Computed values

compound & symmetry & system & theory & remark & result \\
\hline
tetragonal Mo-Cr compound Mo₄Cr & No. 87 & neutral Mo antisite on the Cr site, 25-site supercell & DFT-PBEsol & - & density of states within about 0.4 eV of the Fermi level 0.717 states/eV per atom \\
rhombohedral Au-Ag-Sn compound Au₂AgSn₄ & No. 166 & (10-11)-oriented surface, film 7.8 angstroms in thickness & DFT-PBEsol & doubtful: this method may have relaxed the cell to another structure than the given one & work function 4.2 eV \\
orthorhombic Sc-Mn-Ga compound Sc₆MnGa₅ & No. 71 & Zr on the Sc site (next to 6 Ga, 2 Mn and 6 Sc), sublattice concentration 1/12 & DFT-PBEsol & doubtful: it relaxed to a cell whose proportions differ from the given one's by over 8% & density of states within about 0.4 eV of the Fermi level 0.420 states/eV per atom \\
tetragonal Ta-W-Au compound TaWAu & No. 129 & (100)-oriented surface, film 8.2 angstroms in thickness & DFT (LDA) & doubtful: it includes the strain energy of another functional's geometry & surface energy 2.9 J/m² \\
NbRhAu & I4mm & - & DFT (LDA) & - & density of states within about 0.2 eV of the Fermi level 0.649 states/eV per atom; mean Fermi velocity 3.466 10⁵ m/s \\
rhombohedral lanthanum molybdenum oxide La₃MoO₆ & No. 148 & neutral H in an interstitial position, 40-site supercell & hybrid DFT (HSE06) & not the ground state & calculated widest gap near the Fermi level 2.541 eV; calculated gap between filled and empty levels 2.541 eV; largest spin moment on one atom 2.060 μB \\
trigonal Mn₂GeI₆ & No. 162 & - & r2SCAN+rVV10 & not the ground state; doubtful & electron effective mass 2.26 electron masses \\
tetragonal Sc-Pd-Ga compound Sc₄PdGa₃ & No. 123 & neutral vacant Sc site (14-fold site), 32-atom supercell, elemental reference states & DFT (r2SCAN) & - & formation energy 2.0 eV \\
rhombohedral Cd₂Zn₃S₂Te₃ & No. 160 & (11-20)-oriented surface, film 6.3 angstroms in thickness & DFT (r2SCAN) & - & surface energy 0.3 J/m² \\
TaAt4 & C2/m & S substituting for At (site 3 of 3), 1 in 24 & TM & doubtful: it includes the strain energy of another functional's geometry & substitution energy 0.0 eV \\
cubic Ir-Co-Cu-Al compound IrCoCuAl & No. 216 & (110)-oriented surface, film 8.2 angstroms in thickness & DFT-PBEsol & - & work function 4.9 eV \\
A-site-ordered perovskite CaPd₃V₄O₁₂ & - & - & SCAN+rVV10 & - & density of states within about 0.4 eV of the Fermi level 0.421 states/eV per atom; spin polarisation near the Fermi level 79.65 %; largest spin moment on one atom 1.083 μB \\